## Ir(acac)2* + O* → Ir(acac)* + CH₃C(O)₂CHC(CH₃)O* on Ir(100), acac: acetylacetonate
optB88-vdW//rev-vdW-DF2 results
remark: the same calculation in rev-vdW-DF2 missed its lab check; the saddle is only one stage's, and another may be higher; the barrier may be too low, as DFT didn't follow the whole path; the barrier may be far too high, as the path may not begin at the reactant's lowest pose; DFT didn't follow the whole path; the saddle is mainly another motion than the bond's breaking
barrier height from the separately adsorbed reactants: 1.22 eV